At the DFT (LDA) level, YScIn2N4 (space group P4mm) shows a mean electron mass of 0.27 electron masses.

At the HSE12 level, a (11-20) slab of EuAl2Ge2 (space group P-3m1) (8.4 Å film) (remark: doubtful) shows a calculated band gap of 0.5 eV.

At the DFT-PBEsol level, Sb_{Pt} in fluorite-type PtSn2 (space group Fm-3m) (1 in 8) (remark: doubtful) shows a substitution energy of 2.8 eV.

According to r2SCAN+SOC, neutral v_{Pt} (site 2 of 4) in Y2TaPt9 (space group P4/mmm) (24-atom cell) has a density of states within about 0.4 eV of the Fermi level of 0.374 states/eV per atom.

According to DFT-PBEsol, a (10-10) slab of Zr6VGa2 (space group P-62m) (19.6 Å film) has a surface energy of 1.8 J/m².

At the HISS level, BaMgPt2In (space group I-4m2) shows a density of states within about 0.4 eV of the Fermi level of 0.389 states/eV per atom, a shear modulus (Hill average) of 23.62 GPa, a Young's modulus (Hill average) of 64.23 GPa, an elastic constant C11 of 101.7 GPa, an elastic constant C12 of 51.07 GPa and an elastic constant C13 of 66.86 GPa.

According to OFR2, Mg2ZnO3 (space group P42/mmc) has a calculated widest gap near the Fermi level of 2.013 eV and a calculated gap between filled and empty levels of 2.013 eV.

According to r2SCAN+D3(BJ)-ATM, a (11-20) slab of ordered Y2AgIn0.5Ga0.5 (space group R-3m) (10.2 Å film) has a surface energy of 1.2 J/m².

At the DFT-PBEsol level, CaRuCoSi2 (space group I-4m2) shows an energy of formation of -0.7 eV per atom.

At the DFT-PBEsol level, HfGe2BiO8 (space group I-4m2) shows a bulk modulus of 174 GPa.

At the DFT-PBEsol level, the (100) surface of CoGaGe (space group P4/nmm) (7.8 Å film) shows a surface energy of 1.3 J/m².

According to DFT-PBEsol, a (100) thin film of PdNi4 (about 7 Å thick ({211} on the underlying cubic axes), with Fe for the outermost Ni) has a density of states within about 0.2 eV of the Fermi level of 1.302 states/eV per atom, a spin polarisation near the Fermi level of -70.62 % and a largest spin moment on one atom of 2.952 μB.

According to DFT-r2SCAN, Pd_{In} in zinc-blende indium nitride (1 in 16) has a net spin moment of the cell of 2.926 μB and a largest spin moment on one atom of 1.185 μB.

At the DFT-r2SCAN level, TaPdCu4 (space group F-43m) shows a lattice constant a of 6.746 Å.

According to mBEEF, a (001) slab of FrCdI3 (space group C2/m) (6.1 Å film) has an electron affinity of 2.6 eV.

According to DFT-HSE06, Nb substituting for Al in AlSb (space group F-43m) (1 in 16) (remark: doubtful: it includes the strain energy of another functional's geometry) has a substitution energy of 2.2 eV.